Calculations on HfZrTiS4Se2 (space group #8) with DFT-LDA (remark: doubtful: it includes the strain energy of another functional's geometry) yield a mixing enthalpy with respect to Cm Hf2TiS4Se2 and Cm Zr2TiS4Se2 of -1.264 meV atom⁻¹.